{"compound": "C18H20O", "space_group": "P-1", "method": "HSE", "calculated lowest direct bandgap [eV]": 3.97, "calculated band gap with SOC [eV]": 3.89}